With PBE0-D3(BJ) on r2SCAN+rVV10 geometries, we obtain for the reaction B-N + CH3OH → B-OCH3 + H-N of one molecule with one B-N bond in amorphous SiBCN with 8 at.% H (Si28B24N54C8H10 model) (at one 1.46 Å bond picked for a low transition state, with the attacked B bonded to 2 N and 1 C, and the leaving N to 1 B and 2 Si at angles of 109° and 114° to the bond) (remark: not checked against measurements; the glass is a bond-switching model; this glass's gap and easiest reactions may be those of defects) an energy of the molecule beside the bond before it reacts (relative to the free gas and the empty glass) of -0.76 eV.
With DFT (r2SCAN), we obtain for a Zn atom (bonded to 4 O; 3.46 Å from the defect) at an O vacancy (charge 0; the missing O was bonded to 1 Ga and 2 Zn; nearest metals Zn at 1.3 Å, Ga at 1.6 Å, Zn at 2.2 Å, Zn at 3.4 Å and Ga at 3.4 Å) in amorphous Ga-Zn-O with Ga:Zn = 1:2 (remark: not checked against measurements; a learned potential made the glass; with the core hole its sign may differ) an initial-state Zn 1s binding-energy shift (relative to its element's mean in the defect-free film) of -0.54 eV and an initial-state Zn 1s binding-energy shift (relative to the same atom without the defect) of 0.10 eV.
Calculations on a surface Ir atom (bonded to 9 Ir, and to Ti of the adsorbate; level with the adsorbate-free surface's top heavy atom) beside intact adsorbed TiI4 on clean Ir(111) surface (coverage 0.98 per nm²) with r2SCAN on r2SCAN+rVV10 geometries (remark: partly dissociated, with a bond stretched by over 18%; at best metastable, as a reacted form is lower) yield a Bader charge of Ir (ground state) of -0.29 e and a Bader charge of Ir (with the core hole, counting its charge) of -0.41 e.
With PBEsol at r2SCAN's lattice, we obtain for the Y–B complex (Y_Hf–B_Si) in zircon-type HfSiO4 (charge 0, Cs symmetry) a mean distance from B to 2 O neighbours (for the defect's B) of 1.384 Å.